DFT results

With TASK, we obtain for C8H6I4 (P-1) (at 4.5 GPa) a hole mass (harmonic mean over directions) of 0.811 m_e.
Calculations on monoclinic C13H10N4O5 (C2) (under an applied pressure of 1.5 GPa) with DFT-LDA yield a hole mass (harmonic mean over directions) of 2.670 m_e.
Calculations on SnCl3Br (Pmn21) (at 0.5 GPa) with DFT-LDA yield a hole mass (harmonic mean over directions) of 1.987 m_e.
Calculations on tetragonal cesium beryllium arsenide CsBe4As3 (P4/mmm) (uniaxially strained by +1.5% along [001]) with r2SCAN meta-GGA yield a hole mass (harmonic mean over directions) of 0.283 m_e, an energy relative to the unstrained cell of 0.904 meV/atom and a uniaxial stress, positive in tension of 1.064 GPa.
Calculations on rhombohedral scandium tungsten oxide Sc6WO12 (R-3) (under an applied pressure of 3 GPa) with LAK yield a hole mass (harmonic mean over directions) of 1.199 m_e.
Calculations on monoclinic P2TeSeS (C2/m) with rMS-RPBEl yield a hole mass (harmonic mean over directions) of 0.427 m_e.
Calculations on monoclinic CdPb4Se3Te2 (Cm) with r2SCAN meta-GGA yield a hole mass (harmonic mean over directions) of 0.198 m_e, a shear modulus (Hill average) of 21.44 GPa, a Young's modulus (Hill average) of 56.06 GPa, a Poisson's ratio (Hill average) of 0.307 and a longitudinal speed of sound in a polycrystal of 3.127 km/s.
With GLLB-SC, we obtain for 1T-PtS2 (ε_biax = +1% in the (10-10) plane) a hole mass (harmonic mean over directions) of 0.591 m_e.
Calculations on C14H12Br4 (P-1) (at 1 GPa) with DFT-LDA yield a hole mass (harmonic mean over directions) of 1.627 m_e.
Calculations on orthorhombic AgC2N3 (Pnma) with LAK yield a hole mass (harmonic mean over directions) of 1.223 m_e.
Calculations on zinc-blende CdS with r2SCAN meta-GGA yield a hole mass (harmonic mean over directions) of 0.349 m_e, a shear modulus (Hill average) of 17.18 GPa, a Young's modulus (Hill average) of 47.09 GPa, a Poisson's ratio (Hill average) of 0.370, a longitudinal speed of sound in a polycrystal of 4.211 km/s and a transverse speed of sound in a polycrystal of 1.911 km/s. When CdS (P63mc) is measured, the hole mass is 0.81 m_e (300 K) and the Poisson's ratio is 0.38. When CdS (hexagonal, P63mc) is measured, the shear modulus is 15 GPa (293 K, polycrystal average from single-crystal data) and the Young's modulus is 42 GPa (polycrystal, 293 K). When CdS (hexagonal, point group 6mm, P63mc) is measured, the longitudinal speed of sound is 4500 m/s (single crystal, extensional mode). When CdS (wurtzite, P63mc) is measured, the transverse speed of sound is 1.84 km/s.
With r2SCAN meta-GGA, we obtain for orthorhombic Li2CaPH (Cmcm) a hole mass (harmonic mean over directions) of 0.440 m_e.
With mBEEF, we obtain for rhombohedral KTlC2O6 (R-3) (remark: doubtful) a hole mass (harmonic mean over directions) of 3.436 m_e.
With HSE06 hybrid DFT, we obtain for rhombohedral CsSbSeTe (R3m) (remark: doubtful) a hole mass (harmonic mean over directions) of 0.502 m_e.
Calculations on tetragonal strontium lanthanum fluoride SrLaF5 (P4/mmm) with WC yield a hole mass (harmonic mean over directions) of 2.401 m_e.
With GLLB-SC, we obtain for cubic CSe2 (Pa-3) (under an applied pressure of 1 GPa) a hole mass (harmonic mean over directions) of 1.030 m_e.
Calculations on monoclinic GaAlBP3 (Cm) with r2SCAN meta-GGA yield a hole mass (harmonic mean over directions) of 0.288 m_e, a shear modulus (Hill average) of 72.70 GPa, a Young's modulus (Hill average) of 177.5 GPa, a Poisson's ratio (Hill average) of 0.221 and a Vickers hardness (empirical estimate) of 10.98 GPa.
With DFT (PBEsol), we obtain for half-Heusler NbIrGe (F-43m) (remark: doubtful) a hole mass (harmonic mean over directions) of 0.665 m_e.
Calculations on HgInN3O6 (R3) with HSE06 hybrid DFT (remark: doubtful) yield a hole mass (harmonic mean over directions) of 1.374 m_e.
With r2SCAN meta-GGA, we obtain for tetragonal cadmium zirconium nitride CdZrN2 (I4_1/amd) a hole mass (harmonic mean over directions) of 0.578 m_e, a shear modulus (Hill average) of 89.36 GPa, a Young's modulus (Hill average) of 230.5 GPa, an elastic constant C12 of 169.4 GPa and an elastic constant C13 of 133.5 GPa.
With r²SCAN-L, we obtain for tetragonal zinc cadmium telluride ZnCdTe2 (P-4m2) (uniaxially strained by +1.5% along [110]) a hole mass (harmonic mean over directions) of 0.235 m_e.
With WC, we obtain for Ca2MgSe3 (Immm) a hole mass (harmonic mean over directions) of 0.406 m_e.
Calculations on tetragonal K4OBr2 (I4/mmm) (uniaxial [110] strain of +3%, laterally clamped) with vdW-DF-cx (remark: doubtful) yield a hole mass (harmonic mean over directions) of 1.596 m_e.
Calculations on delafossite InAgO2 (R-3m) (+1.12% [1-100]/[11-20] shear strain) with r2SCAN meta-GGA (remark: doubtful) yield a hole mass (harmonic mean over directions) of 1.049 m_e.
With HSE06 hybrid DFT, we obtain for tetragonal barium calcium manganese oxide BaCaMnO4 (I4mm) (remark: doubtful) a hole mass (harmonic mean over directions) of 1.097 m_e.
Calculations on C2H6Hg2O6Te2 (C2/c) (at 6 GPa) with rVV10 yield a hole mass (harmonic mean over directions) of 1.049 m_e.
Calculations on monoclinic AlB2N3 (C2/m) with revTPSS (remark: doubtful) yield a hole mass (harmonic mean over directions) of 1.012 m_e.
With DFT-LDA, we obtain for orthorhombic Cl (Pbca) (under an applied pressure of 6 GPa) a hole mass (harmonic mean over directions) of 0.991 m_e.
Calculations on C10H14O4Pt (P-1) (at 3 GPa) with rVV10 yield a hole mass (harmonic mean over directions) of 1.560 m_e.
Calculations on monoclinic Sr2AuAsO6 (C2/m) with LMBJ (remark: doubtful) yield a hole mass (harmonic mean over directions) of 3.219 m_e.
With rVV10, we obtain for monoclinic C2H8IN (C2/m) (under an applied pressure of 4.5 GPa) (remark: doubtful) a hole mass (harmonic mean over directions) of 2.133 m_e.
With mBJ, we obtain for monoclinic KLaSiSe2S2 (P2_1) a hole mass (harmonic mean over directions) of 1.861 m_e.